{"compound": "inward migration of S at the N-terminated (10-11) surface of ε-TaN", "system": "sulfur at 1.2 atoms/nm², surface-to-subsurface, from the lowest-energy surface site to the lowest-energy site 2.15–4.3 Å deep", "method": "rev-vdW-DF2", "remark": "not checked against measurements; rough, as the saddle is mainly a motion of other atoms; the saddle leads to a state with a displaced host atom", "ΔE_ZPE (transition state minus initial state) [eV]": 0.02, "pre-exponential factor at 300 °C [s⁻¹]": 1.5e+12}